First-principles data

Calculations on H2 adsorbed on a full inhibitor layer of trimethoxy(propyl)silane (bound by Si(nPr)(OMe)3 + H* → SiC5H13O2* + CH4O; 2.0 per nm²) on amorphous TiO<sub>2</sub> surface bearing 4.1 OH groups per nm² (supercell area 1.46 nm², p<sub>gas</sub> = 10 Pa) with transition-state theory on optB88-vdW//r2SCAN+rVV10 (remark: r2SCAN+rVV10 missed its lab check on layers' densities and losses; one patch of a glass that a learned potential made) yield a log10 θ<sub>mol</sub>,eq (fractional, non-reactive) at 250 °C of -8.9.